Si(100)-(2×1) with coadsorbed NH2 and H (one pair per dimer, all NH2 along one edge of the dimer row), band of the Si-N stretch of NH2 bonded to Si (mixed with the motion of the slab's own bonds; 3 modes per cell) at the reacting site before the step N-H* + MoO2Cl2 → N-MoO2Cl* + HCl, cell covering 1.2 square nanometres by rev-vdW-DF2 (remark: not checked against measurements) → infrared intensity (per cell, field normal to the surface) 27 km/mol
a-SiO2 (4.1 OH/nm²), band of the O-H stretch of OH bonded to Si (one mode per cell) at the reacting site before the step O-H* + SiMe3(OEt) → O-SiMe3* + EtOH, cell covering 1.5 square nanometres by GGA-PBEsol (remark: not checked against measurements; one small patch, and a learned potential made the glass; rough, from few k-points) → infrared intensity (per cell, summed over both in-plane directions) 140 km/mol
β-Si3N4(0001) with NH2 and NH coverages of 6.0 and 6.0 nm⁻², band of the twist of NH2 bonded to two Si (mixed with the Mo-N stretch of N bonded to Mo and Si; the higher in wavenumber of 2 such; one mode per cell) at the reacting site after the step N-H* + MoF6 → N-MoF5* + HF, cell covering 1.5 square nanometres by r2SCAN+rVV10 (remark: not checked against measurements; the product may have lower forms) → infrared intensity (per cell, field normal to the surface) 54 km/mol